Q: What does r²SCAN+rVV10 give for H2 adsorbed on a-HfO2 surface (6.7 OH·nm⁻²) after conversion of Mo(CO)6 to Mo(CO)5* with CO evolution (surface cell area 1.19 nm²) (remark: one patch of a glass that a learned potential made)?
A: The harmonic entropy of adsorption (250 °C, 1 bar) is -83 J/(mol K).